Calculated properties

Compound	Symmetry	Functional	Result
ZrY2CaN4	P2/m, no. 10	r2SCAN meta-GGA	Ca 3d PDOS at E_F (states/eV/Ca atom) 0.002; Y 4d PDOS at E_F (states/eV/Y atom) 0.005; Zr 4d PDOS at E_F (states/eV/Zr atom) 0.008; N 2p PDOS at E_F (states/eV/N atom) 0.016
NiPtO2	R-3m	r2SCAN+U	Ni 3d orbital occupancy per atom 8.1; DOS-weighted average of E − E_F over occupied Ni 3d states -3.40 eV; Pt 5d orbital occupancy per atom 8.4; DOS-weighted average of E − E_F over occupied Pt 5d states -3.11 eV; O 2p orbital occupancy per atom 5.0; DOS-weighted average of E − E_F over occupied O 2p states -4.62 eV
MgSrTe2	R-3m, no. 166	r2SCAN+rVV10	average atomic basin volume of strontium from Bader analysis 20.1 Å3; average atomic basin volume of magnesium from Bader analysis 7.1 Å3; average atomic basin volume of tellurium from Bader analysis 48.9 Å3
MoVGa2O6	C2/c, no. 15	r2SCAN+U	m_e* 21.00 m_0
Zr2CSb	P63/mmc, no. 194	r2SCAN meta-GGA	calculated energy gap including spin-orbit interaction 0.00 eV
CrCaBaF7	P2/c, no. 13	r2SCAN+U	average atomic basin volume of barium from Bader analysis 23.6 Å3; average atomic basin volume of calcium from Bader analysis 11.3 Å3; average atomic basin volume of chromium from Bader analysis 7.4 Å3; average atomic basin volume of fluorine from Bader analysis 13.9 Å3
TiNbNiAu	P4mm	r2SCAN meta-GGA	shortest Nb–Ni bond length 2.59 Å; shortest Ti–Au bond length 2.71 Å
InSc2	P63/mmc, no. 194	r2SCAN meta-GGA	shear modulus μ 42.3 GPa; Young's modulus 106 GPa; Poisson's ratio 0.25; volumetric mass density 4.92 g/cm3; bulk modulus (K) 70.6 GPa; universal anisotropic index 0.26
IrFeMg2O6	R3, no. 146	r2SCAN+U	stiffness matrix element C11 308 GPa; stiffness matrix element C12 133 GPa; stiffness matrix element C13 123 GPa; stiffness matrix element C33 268 GPa; stiffness matrix element C44 87.5 GPa; stiffness matrix element C14 5.2 GPa
Rh3Te2	P21/m, no. 11	r2SCAN meta-GGA	DOS at E_F with SOC 0.40 per eV per atom
ordered Mg0.5Zn0.5	Cmcm, no. 63	r2SCAN meta-GGA	ε″ (interband, 3 eV) 7.4; ε″ (interband, 5 eV) 1.5
Ca2GeSi2	C2/m	r2SCAN meta-GGA	ε″ (interband, 3 eV) 16; ε″ (interband, 5 eV) 7.7
Ru4Ta3Zr	Pmmm, no. 47	r2SCAN meta-GGA	DOS at E_F with SOC 0.77 per eV per atom; cohesive energy including spin-orbit coupling 7.00 eV atom⁻¹
HfInAg3Te4	P-43m, no. 215	r2SCAN+rVV10 shifted to the HSE06 gap	refractive index n (λ → ∞) 2.81; electronic dielectric constant 7.88; index of refraction n for 589 nm light 3.36; photon energy at which the direct absorption coefficient reaches 1 μm⁻¹ 2.10 eV; calculated blueshift of the absorption onset from the bandgap 0.03 eV; photon energy at which the direct absorption coefficient reaches 10 μm⁻¹ 2.62 eV
AlCaAtO6	P-31c, no. 163	r2SCAN meta-GGA	cell volume per atom 12.9 Å³/atom
Na2U(PO4)2	P-3	r2SCAN+U shifted to the HSE06 gap	photon energy at which the direct absorption coefficient reaches 1 μm⁻¹ 5.35 eV; calculated blueshift of the absorption onset from the bandgap 1.77 eV; photon energy at which the direct absorption coefficient reaches 10 μm⁻¹ 6.12 eV; direct absorption coefficient at 589 nm 0.00 per μm; ideal solar conversion efficiency of a 0.5 micron thick PV cell without phonon-assisted absorption 0.1 %